First-principles data

## a shorted capacitor of wurtzite GaN (0001) between N-ended VN(111) electrodes, 8 cation planes thick, rock-salt VN strained to fit the film, abrupt single-domain model, at the interface that the polarization points toward
r2SCAN+rVV10 results
remark: not checked against measurements; an electrode reconstructed
areal density of contacts from the film's Ga to the electrode's N: 11.4 per nm²
shortest length of contacts from the film's Ga to the electrode's N: 1.92 Å
mean length of contacts from the film's Ga to the electrode's N: 2.03 Å
areal density of contacts from the film's Ga to the electrode's V: 9.8 per nm²
shortest length of contacts from the film's Ga to the electrode's V: 2.92 Å
mean length of contacts from the film's Ga to the electrode's V: 3.09 Å